Calculated properties

- Sn2Sb2Te5 (space group Cm), (010) surface, 12.4 Å film: HSEsol ionization potential 4.87 eV
- rhombohedral elemental bismuth: PBEsol (remark: doubtful: the k-mesh, or the interpolation on it, may be too coarse) density of states within about 0.2 eV of the Fermi level 0.060 states/eV per atom
- hexagonal InGaSe₂ (space group No. 186), freestanding sheet, number of layers: 2: HSEsol (remark: doubtful) ionization potential 5.93 eV
- L10 AuAg (space group No. 123): PBE density of states within about 0.2 eV of the Fermi level 0.296 states/eV per atom, mean Fermi velocity 12.25 10⁵ m/s
- trigonal Cd₃HgSTe₃ (space group No. 156): PBEsol shear modulus (Hill average) 13.50 GPa, Young's modulus (Hill average) 36.77 GPa, elastic constant C11 62.78 GPa, elastic constant C12 37.10 GPa, elastic constant C13 31.28 GPa
- Nb2W2S5Se3 (space group P3m1), Bi substituting for Se (site 2 of 3), 1 in 9: GFN1-xTB (tight binding) density of states within about 0.4 eV of the Fermi level 0.556 states/eV per atom
- monoclinic HfTi₃O₈ (space group No. 6), point defect V(O)⁰ (site 8 of 8), periodic cell with 24 atoms: optB86b-vdW calculated widest gap near the Fermi level 2.269 eV, calculated gap between filled and empty levels 0.614 eV
- GeCo (space group Pm-3m): PBE net magnetic moment 0.43 μB per atom
- cadmium silicon diphosphide (CdSiP₂), film with its surfaces parallel to the (112̄0) planes, ca. 8 Å thick, in the ordered crystal's own setting, outermost P sites occupied by Sb: PBE electron affinity 4.36 eV
- hexagonal Cu₆GaSn (space group No. 187): r2SCAN+rVV10 volume 12.9 Å³ per atom
- TlAlPAs (space group P3m1), (11-20) surface, 4.1 Å film: HSE06+D3(BJ) calculated smallest direct gap 2.607 eV
- rhombohedral GeGaSbTe₄ (space group No. 160), freestanding sheet, number of layers: 1: optB88-vdW (remark: doubtful) electron affinity 5.12 eV
- TiB (space group Pnma), (001) surface, 6.8 Å film: PBE work function 3.63 eV
- Sn5SiC6 (space group P31m), P substituting for C (site 3 of 3), 1 in 18: r2SCAN substitution energy 1.31 eV
- ruthenium monoaluminide (RuAl), film with its surfaces parallel to the (110) planes, thickness ≈ 12 Å, Mg substituted for the outermost Al: LDA work function 4.09 eV
- zincblende SiGe(1 1 0) surface, 3.9-Å-thick slab passivated with hydrogen: HSE06@PBE calculated band gap 2.93 eV [measured: Si0.5Ge0.5 (alloy, amorphous): optical gap 1.45 eV (film, hydrogenated a-Si,Ge:H, about 50 at.% Ge, glow discharge, Tauc plot)]
- cubic cadmium(II) selenide(1 1 0) surface (space group No. 216), 8.8 Å thick film: PBE+D3(BJ) (remark: doubtful: it includes the strain energy of another functional's geometry) surface energy 0.43 J/m²
- monoclinic Pb₆S₃SeTe₂ (space group No. 10): PBE0@PBE calculated smallest direct gap 1.161 eV
- MnCoAlSi (space group F-43m), (110) surface, 7.9 Å film: PBE (remark: doubtful) calculated band gap 0.00 eV
- rhombohedral GeSb₂Se₄ (space group No. 160), freestanding sheet, number of layers: 1: rev-vdW-DF2 (remark: doubtful: the gap is so narrow that the bands may be crossed or inverted) calculated smallest direct gap 0.407 eV
- ScAlO3 (space group R32): PBE static dielectric constant 17.1
- triclinic BiSbSeTe₂ (space group No. 2), point defect Sbᵢ⁰, periodic cell with 30 atoms: LDA calculated gap between filled and empty levels 0.000 eV
- monoclinic molybdenum(IV) telluride (MoTe₂) (space group No. 11), freestanding sheet, number of layers: 2: PBE+D3(BJ) (remark: doubtful) height between the outermost atoms 10.88 Å, mean spacing of the layers 6.754 Å
- rhombohedral Sn₃Si₄Ge (space group No. 146): LDA (remark: doubtful: it includes the strain energy of another functional's geometry) energy of mixing from Sn3Ge5 and Sn3Si5 in the R3 structure 11.05 meV/atom